Calculated properties

formula  system  functional  remark  result
low-cristobalite SiO2(101) with 4.9 F per nm²  ligand transfer F* + SiCl(CH3)3 → Cl* + SiF(CH3)3, which hands Cl to a top Si atom (originally bonded to 3 O and 1 F), surface unit cell of 1.63 nm²  transition-state theory on ωB97M-V//r²SCAN+rVV10 with a CCSD(T) cluster correction  r2SCAN+rVV10 missed its lab check on barriers  log10 of the rate of crossing the barrier in s⁻¹ (from the gas at 1 Torr, per free site, 150 °C) -20.3; log10 of the rate of crossing the barrier in s⁻¹ (from the gas at 1 Torr, per free site, 250 °C) -16.4; log10 of the rate of crossing the barrier in s⁻¹ (from the gas at 1 Torr, per free site, 350 °C) -13.7; log10 of the rate constant of crossing the barrier in s⁻¹ (from the adsorbed state, 150 °C) -13.7; log10 of the rate constant of crossing the barrier in s⁻¹ (from the adsorbed state, 250 °C) -8.9; log10 of the rate constant of crossing the barrier in s⁻¹ (from the adsorbed state, 350 °C) -5.6
clean Si(001)-(2×1) with one top-layer P neighbour that is not bonded to the reaction site, at the nearest like site  reaction GeH4(g) → GeH3* + H* (dissociative adsorption) at the two atoms of one dimer (bare Si and bare Si), surface cell area 2.36 nm²  transition-state theory on rev-vdW-DF2//r²SCAN+rVV10  r2SCAN+rVV10 missed its lab check on barriers  log10 of the rate of crossing the barrier in s⁻¹ (from the gas at 1 Torr, per free site, 400 °C) 2.4; log10 of the rate of crossing the barrier in s⁻¹ (from the gas at 1 Torr, per free site, 600 °C) 2.6; log10 of the rate of crossing the barrier in s⁻¹ (from the gas at 1 Torr, per free site, 800 °C) 2.7; log10 of the rate of crossing the barrier in s⁻¹ (from the gas at 1 Torr, per free site, 1000 °C) 2.8; log10 of the rate constant of crossing the barrier in s⁻¹ (from the adsorbed state, 400 °C) 9.7; log10 of the rate constant of crossing the barrier in s⁻¹ (from the adsorbed state, 600 °C) 10.2
H-terminated Si(111) (one H per surface Si atom)  etch step (*Si)SiHF2 + HCl(g) → *SiH + SiHClF2(g) (HCl breaking the last Si-Si back bond), 1.15 nm² supercell  transition-state theory on HSE06-D3(BJ)//r²SCAN+rVV10 with a CCSD(T) cluster correction  r2SCAN+rVV10 missed its lab check on barriers  log10 of the rate of crossing the barrier in s⁻¹ (from the gas at 1 Torr, per free site, 25 °C) -23.5; log10 of the rate of crossing the barrier in s⁻¹ (from the gas at 1 Torr, per free site, 250 °C) -12.5; log10 of the rate of crossing the barrier in s⁻¹ (from the gas at 1 Torr, per free site, 600 °C) -6.5; log10 of the rate constant of crossing the barrier in s⁻¹ (from the adsorbed state, 25 °C) -17.3; log10 of the rate constant of crossing the barrier in s⁻¹ (from the adsorbed state, 250 °C) -5.1
4H-polytype SiC, (0001) surface with bilayer steps, remaining dangling bonds terminated by H  reaction GeH4(g) → GeH3* + H* (dissociative adsorption; GeH3 goes to the C atom and H to the Si atom) at an atom of a step's edge and the lower terrace's nearest (bare C and bare Si), surface cell area 2.62 nm²  transition-state theory on r²SCAN+rVV10  this method missed its lab check on barriers; a barrierless path may exist; a lower path may exist  log10 of the rate of crossing the barrier in s⁻¹ (from the gas at 1 Torr, per free site, 1100 °C) 3.8; log10 of the rate of crossing the barrier in s⁻¹ (from the gas at 1 Torr, per free site, 1350 °C) 3.9; log10 of the rate of crossing the barrier in s⁻¹ (from the gas at 1 Torr, per free site, 1600 °C) 4.0
clean AlN(0001)-(2×2) surface with Al adatoms  reaction SiH4(g) → SiH3* + H* (dissociative adsorption; SiH3 goes to the Al adatom and H to the Al rest atom) at an adatom and the nearest rest atom (bare Al and bare Al), 1.00 nm² surface cell  transition-state theory on RPBE//r²SCAN+rVV10  r2SCAN+rVV10 missed its lab check on barriers; other bonds change too  log10 of the rate of crossing the barrier in s⁻¹ (from the gas at 1 Torr, per free site, 1100 °C) 2.2; log10 of the rate of crossing the barrier in s⁻¹ (from the gas at 1 Torr, per free site, 1350 °C) 2.5; log10 of the rate of crossing the barrier in s⁻¹ (from the gas at 1 Torr, per free site, 1600 °C) 2.7
clean Ge(001)-(2×1)  reaction Si3H8(g) → Si2H5* + SiH3* (dissociative adsorption; the two halves go to facing atoms of two dimer rows) at whichever two nearby dimer atoms give the lowest path (bare Ge and bare Ge), surface cell area 2.56 nm²  transition-state theory on r²SCAN+rVV10  this method missed its lab check on barriers  log10 of the rate of crossing the barrier in s⁻¹ (from the gas at 1 Torr, per free site, 300 °C) 0.7; log10 of the rate of crossing the barrier in s⁻¹ (from the gas at 1 Torr, per free site, 400 °C) 0.6; log10 of the rate of crossing the barrier in s⁻¹ (from the gas at 1 Torr, per free site, 500 °C) 0.6; log10 of the rate constant of crossing the barrier in s⁻¹ (from the adsorbed state, 300 °C) 7.1; log10 of the rate constant of crossing the barrier in s⁻¹ (from the adsorbed state, 400 °C) 7.8; log10 of the rate constant of crossing the barrier in s⁻¹ (from the adsorbed state, 500 °C) 8.4
bare Si0.5Ge0.5(001)-2×1 surface, epitaxially strained to silicon (−2.0%)  reaction AsH3(g) → AsH2* + H* (dissociative adsorption) at the two atoms of one dimer (bare Ge and bare Ge), surface cell area 2.36 nm²  transition-state theory on rev-vdW-DF2//r²SCAN+rVV10  r2SCAN+rVV10 missed its lab check on barriers; one random arrangement of the alloy  log10 of the rate of crossing the barrier in s⁻¹ (from the gas at 1 Torr, per free site, 400 °C) 1.0; log10 of the rate of crossing the barrier in s⁻¹ (from the gas at 1 Torr, per free site, 600 °C) 1.4; log10 of the rate of crossing the barrier in s⁻¹ (from the gas at 1 Torr, per free site, 800 °C) 1.7; log10 of the rate of crossing the barrier in s⁻¹ (from the gas at 1 Torr, per free site, 1000 °C) 1.9; log10 of the rate constant of crossing the barrier in s⁻¹ (from the adsorbed state, 400 °C) 6.9; log10 of the rate constant of crossing the barrier in s⁻¹ (from the adsorbed state, 600 °C) 8.2
bare GaAs(001)-β2(2×4)  reaction HCl(g) → Cl* + H* (dissociative adsorption) at the two atoms of one dimer (bare As and bare As), dimer in the top layer, surface cell of 2.55 nm²  transition-state theory on HSE06-D3(BJ)//r²SCAN+rVV10  r2SCAN+rVV10 missed its lab check on barriers; the saddle may be that of another motion  log10 of the rate of crossing the barrier in s⁻¹ (from the gas at 1 Torr, per free site, 400 °C) -2.2; log10 of the rate of crossing the barrier in s⁻¹ (from the gas at 1 Torr, per free site, 550 °C) -1.3; log10 of the rate of crossing the barrier in s⁻¹ (from the gas at 1 Torr, per free site, 700 °C) -0.6; log10 of the rate constant of crossing the barrier in s⁻¹ (from an intermediate, 400 °C) -2.9; log10 of the rate constant of crossing the barrier in s⁻¹ (from an intermediate, 550 °C) 0.0; log10 of the rate constant of crossing the barrier in s⁻¹ (from an intermediate, 700 °C) 2.0